DFT results

ordered Hg0.5Zn0.5Se0.25Te0.75 in Pm, no. 6, neutral mercury-site vacancy (site 4 of 4), 32-atom supercell, elemental reference states / HSE06 (remark: doubtful: it includes the strain energy of another functional's geometry) / ΔEf: 1.92 eV
Mg8La in I4/mmm, (110) surface, 6.8 Å film / r²SCAN+SOC (remark: doubtful: it includes the strain energy of another functional's geometry) / surface formation energy: 0.78 J/m^2
ordered PbS0.125Se0.75Te0.125 in Cmmm, no. 65, antimony dopant on a selenium site (site 2 of 2), 1 in every 12 substituted / DD-r²SCANH / computed largest spacing between adjacent energy levels near the Fermi level: 0.373 eV / computed HOMO-LUMO energy gap ΔEHL: 0.000 eV
ordered Cd0.75Zn0.25Te in Cm, no. 8 / r2SCAN / directionally averaged hole effective mass (harmonic mean): 0.282 m_0
YB6 in Pm-3m, (110) surface, 14.4 Å film / r2SCAN / average nearest-neighbour interatomic distance: 1.829 Å / vertical distance between the film's topmost and bottommost nuclei: 13.31 Å / shortest interatomic contact: 1.627 Å
ordered Sc0.5Ga0.25Al0.25N in Pm, no. 6, neutral nitrogen-site vacancy (next to 1 Al, 2 Ga and 1 Sc), 32-atom supercell / PBEsol (remark: doubtful: the moment doesn't fit the electron count, so bands are partly filled on this k-mesh) / total spin moment per cell: 0.556 μ_B / maximum atom-resolved spin moment: 0.047 μ_B
Rb2LiAlH6 in P-3m1, no. 164 / r²SCAN+rVV10 / computed largest spacing between adjacent energy levels near the Fermi level: 3.077 eV / computed HOMO-LUMO energy gap ΔEHL: 3.077 eV
Ti8In in I4/mmm, no. 139, (100)-oriented surface, 13.3 Å thin film / PBEsol / computed bandgap energy: 0.00 eV
MgCd3Ga5 in Fmm2, no. 42 / PBEsol / mass per unit volume: 6.841 g/cm^3 / average nearest-neighbour interatomic distance: 2.949 Å / lattice parameter a: 4.212 Å / b lattice parameter: 12.78 Å / unit-cell edge length c: 12.81 Å / average distance between Cd and its 12 nearest neighbours: 3.016 Å
MoAl4 in Cm, no. 8 / OFR2 / D(E) averaged from about 0.4 eV below to about 0.4 eV above EF: 0.361 states/eV per atom
RbMo3S3 in P6_3/m, no. 176, manganese dopant on a molybdenum site, with 16.7% manganese / optB88-vdW / total spin moment per cell: 1 μ_B / maximum atom-resolved spin moment: 1.337 μ_B
DyVO4 in I41/amd / v2-sregTM / magnetic moment per atom: 0.83 μB/atom
C3N in Cmmm, no. 65, neutral carbon-site vacancy (site 1 of 2), 32-atom supercell / HLE16 (remark: doubtful: differences from other cells or methods may come from unequal k-meshes, smearings or other settings) / maximum atom-resolved spin moment: 0.742 μ_B
YZrZn2 in Fm-3m, no. 225, (110)-oriented surface, 4.8 Å thin film / HSE06 (remark: doubtful: the average over energy may be far from the value at the Fermi level itself, and can even change the other way) / D(E) averaged from about 0.2 eV below to about 0.2 eV above EF: 0.687 states/eV per atom
LiCl in P6_3/mmc, no. 194, (11-20)-oriented surface, 10.6 Å thin film / SCAN (remark: doubtful: it includes the strain energy of another functional's geometry) / surface formation energy: 0.34 J/m^2
Zr2Ti5NiSi8 in Pm, no. 6, neutral silicon-site vacancy (site 3 of 8), 32-atom supercell / r²SCAN+rVV10 / D(E) averaged from about 0.4 eV below to about 0.4 eV above EF: 0.554 states/eV per atom